At the transition-state theory on HSE06-D3(BJ)//r2SCAN+rVV10 level, tetrakis(dimethylamido)hafnium adsorbed on monoclinic HfO2(-111) chlorinated to 2.3 Cl/nm² at terminal sites and 6.9 Cl/nm² at bridging sites (in-plane cell area 1.31 nm²) (remark: not checked against measurements; includes the strain of a crowded layer) shows a log10 k_des (k_des in s⁻¹) for desorption of the intact molecule at 150 °C of 9.6, a log10 k_des (k_des in s⁻¹) for desorption of the intact molecule at 250 °C of 11.5 and a log10 k_des (k_des in s⁻¹) for desorption of the intact molecule at 350 °C of 12.7.

According to transition-state theory on optB88-vdW//r2SCAN+rVV10, HfCl4 adsorbed on a full inhibitor layer of benzoic acid (bound by PhCOOH → C7H5O2* + ½ H2; 5.4 per nm²), less one molecule per cell, on bare Cu(111) surface (in-plane cell area 1.48 nm²) (remark: not checked against measurements; with estimated vibrations) has a log10 k_des (k_des in s⁻¹) for desorption of the intact molecule at 150 °C of 12.2.